Simulation summary

Formula & Space group & Functional & Remark & Result \\
\hline
AuH$_4$CoO$_4$ & P$\bar{1}$, no. 2 & rVV10 & doubtful & D(E) averaged from about 0.2 eV below to about 0.2 eV above E$_F$ 0.196 states/eV per atom; spin polarisation near the Fermi level -65.61 % \\
SnTi$_2$ & P6$_3$/mmc, no. 194 & DFT-LDA & doubtful & D(E) averaged from about 0.2 eV below to about 0.2 eV above E$_F$ 0.558 states/eV per atom \\